Computed values

At the rev-vdW-DF2 level, a bilayer of BiTeCl (Te-Bi-Cl from the bottom) in AbC AcB stacking (sites lettered from the bottom, anions in capitals) (remark: not checked against measurements; sensitive to the choice of valence shells) shows a vertical separation between the closest atomic planes of neighboring layers of 3.017 angstrom.